DFT results

At the r²SCAN level, LiSr2SiO4F in P21/m shows a density-of-states mass of conduction electrons of 0.49 m_e, an effective density of states at the conduction band edge at room temperature of 8.5e+18 cm⁻³, a splitting between the lowest and second-lowest conduction bands of 0.70 eV, an effective mass (holes) of 2.4 m_e, a valence-band density-of-states effective mass of 4.9 m_e and a valence band effective density of states Nv at room temperature of 2.7e+20 cm⁻³. According to r²SCAN, Cs2 K1 Np1 O5 in Immm has a density-of-states mass of conduction electrons of 41 m_e, an effective density of states at the conduction band edge at room temperature of 6.7e+21 cm⁻³, a splitting between the lowest and second-lowest conduction bands of 0.62 eV, an effective mass (holes) of 3.1 m_e, a valence-band density-of-states effective mass of 4.9 m_e and a valence band effective density of states Nv at room temperature of 2.7e+20 cm⁻³. According to r²SCAN, Sm2FeN3 in Immm has a density-of-states mass of conduction electrons of 1.2 m_e, an effective density of states at the conduction band edge at room temperature of 3.2e+19 cm⁻³, a spacing of the two lowest conduction bands in the spin channel of the CBM of 0.03 eV, an effective mass (holes) of 0.77 m_e, a valence-band density-of-states effective mass of 1.2 m_e and a valence band effective density of states Nv at room temperature of 3.3e+19 cm⁻³. According to r²SCAN, Bi2 Cu1 O4 in P4/ncc has a density-of-states mass of conduction electrons of 7.9 m_e, an effective density of states at the conduction band edge at room temperature of 5.5e+20 cm⁻³, a spacing of the two lowest conduction bands in the spin channel of the CBM of 0.00 eV, an effective mass (holes) of 3.5 m_e, a valence-band density-of-states effective mass of 4.6 m_e and a valence band effective density of states Nv at room temperature of 2.5e+20 cm⁻³. At the r2SCAN+U+rVV10 level, Br6 Mn1 Np1 Rb1 in P-31c shows a density-of-states mass of conduction electrons of 17 m_e, an effective density of states at the conduction band edge at room temperature of 1.8e+21 cm⁻³, a spacing of the two lowest conduction bands in the spin channel of the CBM of 0.00 eV, a valence-band density-of-states effective mass of 15 m_e, a valence band effective density of states Nv at room temperature of 1.4e+21 cm⁻³ and a splitting between the top valence band and the next same-spin band of 0.00 eV. At the r²SCAN level, K3NaPb2O6 in C2/m shows a density-of-states mass of conduction electrons of 0.41 m_e, an effective density of states at the conduction band edge at room temperature of 6.5e+18 cm⁻³, a splitting between the lowest and second-lowest conduction bands of 2.38 eV, an effective mass (holes) of 7.3 m_e, a valence-band density-of-states effective mass of 22 m_e and a valence band effective density of states Nv at room temperature of 2.7e+21 cm⁻³. According to r2SCAN+U, Mn2(SO4)3 in C2/c has a density-of-states mass of conduction electrons of 1.9 m_e, an effective density of states at the conduction band edge at room temperature of 6.7e+19 cm⁻³, a spacing of the two lowest conduction bands in the spin channel of the CBM of 0.14 eV, an energy distance to the bottom of the conduction band of opposite spin of 2.49 eV, an effective mass (holes) of 12 m_e and a valence-band density-of-states effective mass of 6.1 m_e. At the r2SCAN+U level, CaNi2O3(O2) in Pmmn shows a density-of-states mass of conduction electrons of 2.2 m_e, an effective density of states at the conduction band edge at room temperature of 8.2e+19 cm⁻³, a spacing of the two lowest conduction bands in the spin channel of the CBM of 0.00 eV, an effective mass (holes) of 1.8 m_e, a valence-band density-of-states effective mass of 4.2 m_e and a valence band effective density of states Nv at room temperature of 2.1e+20 cm⁻³. According to r²SCAN, Cu2 Mg3 O12 P3 in C2/c has a density-of-states mass of conduction electrons of 25 m_e, an effective density of states at the conduction band edge at room temperature of 3.2e+21 cm⁻³, a spacing of the two lowest conduction bands in the spin channel of the CBM of 2.74 eV, an effective mass (holes) of 3.2 m_e, a valence-band density-of-states effective mass of 8.2 m_e and a valence band effective density of states Nv at room temperature of 5.9e+20 cm⁻³. At the r²SCAN level, La2 Li1 Na1 S4 in Imma shows a density-of-states mass of conduction electrons of 0.92 m_e, an effective density of states at the conduction band edge at room temperature of 2.2e+19 cm⁻³, a splitting between the lowest and second-lowest conduction bands of 0.00 eV, an effective mass (holes) of 2.4 m_e, a valence-band density-of-states effective mass of 6.7 m_e and a valence band effective density of states Nv at room temperature of 4.3e+20 cm⁻³. According to r2SCAN+rVV10, C15H17F2NO in P-1 has a density-of-states mass of conduction electrons of 5.1 m_e, an effective density of states at the conduction band edge at room temperature of 2.9e+20 cm⁻³, a splitting between the lowest and second-lowest conduction bands of 0.17 eV, an effective mass (holes) of 6.5 m_e, a valence-band density-of-states effective mass of 5.4 m_e and a valence band effective density of states Nv at room temperature of 3.1e+20 cm⁻³. At the r²SCAN level, KGdP2O7·2H2O in P21/c shows a density-of-states mass of conduction electrons of 39 m_e, an effective density of states at the conduction band edge at room temperature of 6.2e+21 cm⁻³, a spacing of the two lowest conduction bands in the spin channel of the CBM of 0.00 eV, an energy distance to the bottom of the conduction band of opposite spin of 0.61 eV, an effective mass (holes) of 31 m_e and a valence-band density-of-states effective mass of 11 m_e. At the r2SCAN+U+rVV10 level, Cl6 Ge1 Mn1 Tl2 in R-3 shows a density-of-states mass of conduction electrons of 1.5 m_e, an effective density of states at the conduction band edge at room temperature of 4.7e+19 cm⁻³, a spacing of the two lowest conduction bands in the spin channel of the CBM of 0.36 eV, an effective mass (holes) of 1.2 m_e, a valence-band density-of-states effective mass of 2.0 m_e and a valence band effective density of states Nv at room temperature of 7.2e+19 cm⁻³. According to r2SCAN+rVV10, C6H16N2O7P2Zn in P-1 has a density-of-states mass of conduction electrons of 1.6 m_e, an effective density of states at the conduction band edge at room temperature of 5.1e+19 cm⁻³, a splitting between the lowest and second-lowest conduction bands of 0.44 eV, an effective mass (holes) of 4.5 m_e, a valence-band density-of-states effective mass of 3.8 m_e and a valence band effective density of states Nv at room temperature of 1.8e+20 cm⁻³. According to r2SCAN+rVV10, C8H20Cl3NPd in C2/m has a density-of-states mass of conduction electrons of 11 m_e, an effective density of states at the conduction band edge at room temperature of 8.9e+20 cm⁻³, a splitting between the lowest and second-lowest conduction bands of 0.12 eV, a valence-band density-of-states effective mass of 21 m_e, a valence band effective density of states Nv at room temperature of 2.3e+21 cm⁻³ and an energy separation between the two highest valence bands of 0.03 eV. At the r²SCAN level, Fe1 S14 Si2 Y6 in P3 shows a density-of-states mass of conduction electrons of 9.2 m_e, an effective density of states at the conduction band edge at room temperature of 7e+20 cm⁻³, a spacing of the two lowest conduction bands in the spin channel of the CBM of 0.23 eV, a valence-band density-of-states effective mass of 12 m_e, a valence band effective density of states Nv at room temperature of 9.8e+20 cm⁻³ and a splitting between the top valence band and the next same-spin band of 0.56 eV.